Formula; Symmetry; Method; Remark; net magnetization [Bohr magnetons per atom]
Pd5Te6; C2/m, monoclinic; r²SCAN+rVV10; -; 0.00
Gd2W2O9; P21/c, monoclinic; r²SCAN+U; the magnetic order is undecided; 0.00
Sr2AlH7; C2/c, monoclinic; HSE; -; 0.00
α-PbO2-type germanium(IV) oxide; -; r²SCAN; -; 0.00
Tm2Ta3Si4; P21/c, monoclinic; r²SCAN; 4f moments left out; 0.00
Rh7Pd; Fm-3m, cubic; r²SCAN; -; 0.00
CsZr2(AsO4)3; R-3c, rhombohedral; HSE; -; 0.00
Sr2Hf7O16; R-3, rhombohedral; r²SCAN+rVV10; -; 0.00
CeMg4Rh2; P42/mnm, tetragonal; r²SCAN; -; 0.00
potassium tetrabromoindate; Pnna, orthorhombic; r²SCANh; -; 0.00
Hf4ZrN5; I4/m, tetragonal; GGA-PBEsol; -; 0.00
lanthanum diarsenide; P21/c, monoclinic; HSE; -; 0.00
monoclinic Dy2O3; C2/m; r²SCAN0; 4f moments left out; 0.00
Na2TiTeO6; R3, rhombohedral; r²SCANh; -; 0.00
LaRh2Si2; I4/mmm; r²SCAN; -; 0.00
WMn3B4; Pm, monoclinic; r²SCAN; -; 0.90
NbFe2B4; Immm; r²SCAN; -; 0.00
Sr2IrAl; R3m, rhombohedral; rev-vdW-DF2; -; 0.00
Ge3TeSe2; C2/m, monoclinic; r²SCAN+rVV10; -; 0.00
In3VO6; Ia-3, cubic; r²SCAN; -; 0.00
TlYTe2; R-3m, rhombohedral; r²SCAN+rVV10; -; 0.00
V3C; C2221, orthorhombic; r²SCAN; -; 0.00
YCu4Al2; I4/mmm, tetragonal; r²SCAN; -; 0.00
LiNbN2; Pnma, orthorhombic; HSE; -; 0.00